compound  symmetry  system  method  IP [eV]
(11-20)-oriented Al4As4SeZn surface  R3m  6.0 Å thick  GGA-PBEsol  5.35